Calculated properties

Zn3Al2SeS5 (space group R3) was studied in r²SCAN, where its shear modulus G equals 29.2 GPa, its E equals 74.1 GPa, its Poisson's ratio equals 0.27, its density equals 3.48 g/cc, its bulk modulus −V(∂P/∂V) equals 53.0 GPa and its universal anisotropic index equals 0.17. Within r2SCAN+U, Fe1 Ga2 Ge1 O6 (space group #15) is found to have a shear modulus G of 75.9 GPa, an E of 200 GPa, a Poisson's ratio of 0.32, a density of 5.66 g/cc, a bulk modulus −V(∂P/∂V) of 184 GPa and a universal anisotropic index of 0.62. Within r²SCAN, Nb5Mo3 (space group P4/mmm) is found to have a shear modulus G of 61.0 GPa, an E of 167 GPa, a Poisson's ratio of 0.37, a density of 9.17 g/cc, a bulk modulus −V(∂P/∂V) of 208 GPa and a universal anisotropic index of 1.5. Fe1 Ge1 Ru1 Ti1 (space group #216) was studied in r²SCAN, where its shear modulus G equals 129 GPa, its E equals 329 GPa, its Poisson's ratio equals 0.27, its density equals 8.94 g/cc, its bulk modulus −V(∂P/∂V) equals 237 GPa and its universal anisotropic index equals 0.00. Within r²SCAN, Ce1 Pd2 Si2 (space group #139) is found to have a shear modulus G of 60.0 GPa, an E of 155 GPa, a Poisson's ratio of 0.30, a density of 7.66 g/cc, a bulk modulus −V(∂P/∂V) of 125 GPa and a universal anisotropic index of 0.27. N3 Y2 Zr2 (space group #12) was studied in r²SCAN, where its shear modulus G equals 106 GPa, its E equals 260 GPa, its Poisson's ratio equals 0.23, its density equals 6.16 g/cc, its bulk modulus −V(∂P/∂V) equals 156 GPa and its universal anisotropic index equals 0.22. Ni1 P1 Ru1 (space group #216) was studied in r²SCAN, where its shear modulus G equals 101 GPa, its E equals 266 GPa, its Poisson's ratio equals 0.32, its density equals 8.29 g/cc, its bulk modulus −V(∂P/∂V) equals 240 GPa and its universal anisotropic index equals 0.61. Within r²SCAN, La2Pd4AgGa3 (space group P-4m2) is found to have a shear modulus G of 10.8 GPa, an E of 31.2 GPa, a Poisson's ratio of 0.45, a density of 8.51 g/cc, a bulk modulus −V(∂P/∂V) of 85.6 GPa and a universal anisotropic index of 16. Ag1 Ru1 Sc2 (space group #123) was studied in r²SCAN, where its shear modulus G equals 44.8 GPa, its E equals 118 GPa, its Poisson's ratio equals 0.32, its density equals 6.83 g/cc, its bulk modulus −V(∂P/∂V) equals 104 GPa and its universal anisotropic index equals 0.49. Within r²SCAN, Zn4InAs3 (space group R-3m) is found to have a shear modulus G of 22.8 GPa, an E of 58.2 GPa, a Poisson's ratio of 0.28, a density of 5.87 g/cc, a bulk modulus −V(∂P/∂V) of 40.6 GPa and a universal anisotropic index of 1.3. Co2 Ga1 Se4 (space group #227) was studied in r²SCAN, where its shear modulus G equals 39.0 GPa, its E equals 102 GPa, its Poisson's ratio equals 0.31, its density equals 6.30 g/cc, its bulk modulus −V(∂P/∂V) equals 89.5 GPa and its universal anisotropic index equals 0.93. Ag1 Ga1 P2 Se6 (space group #163) was studied in r2SCAN+rVV10, where its shear modulus G equals 16.7 GPa, its E equals 42.4 GPa, its Poisson's ratio equals 0.27, its density equals 5.03 g/cc, its bulk modulus −V(∂P/∂V) equals 25.1 GPa and its universal anisotropic index equals 3.2. When Ag1 Ga1 P2 Se6 (β, trigonal) is measured, the density is 5.05 g/cm³ (calculated from lattice parameters, X-ray density).